DFT results

Crystal  Space group  Case  Functional  Result
Na3Mn2BiO6  C2, #5  (001) biaxial strain, ε = +2.25%  HSE06 hybrid DFT  calculated smallest direct gap 2.408 eV; maximum site-projected spin moment 3.769 μB
RbNaBa2P2  P-4m2, #115  -  PET-OMat-S (machine-learned potential)  lowest optical phonon frequency at Γ (imaginary shown as negative) 42.35 cm⁻¹